formula & case & method & ground-state Bader charge of Cu [e] & Bader atomic charge q(Cu) in the core-hole final state, hole charge counted [e] \\
\hline
bare Cu(111) & surface Cu atom (bonded to 9 Cu, and to Cl of the adsorbate; 0.1 Å above the adsorbate-free surface's top heavy atom) beside intact adsorbed HfCp2Cl2, coverage 1.14 per nm² & r2SCAN on r2SCAN+rVV10 geometries & 0.11 & 0.60 \\